Crystal	Space group	Functional	Alloy formation enthalpy from the P63/mmc parent compounds KCuS and NaCuS [meV/atom]
KNa3Cu4S4	C2/m	DFT-HSE06	11.20
monoclinic ordered K0.75Na0.25CuS	C2/m, #12	DFT-HSE06	11.29